According to HSE, Mn on Ga's site in wurtzite GaN (P63mc) (charge +2, spin 1, about C3v symmetry, nucleus: Ga with 4 N at 1.93 to 2.04 Å, 3.21 Å from the atom with the most spin, mean of 3 alike) has a CQ(⁶⁹Ga) of 29.2 MHz, a η of 0.16, a spin density integrated over the atom's Voronoi cell of 0.007 electrons, a s-orbital spin population in the atom's PAW sphere of 0.003 electrons and an integrated p spin density inside the atomic PAW sphere of 0.005 electrons.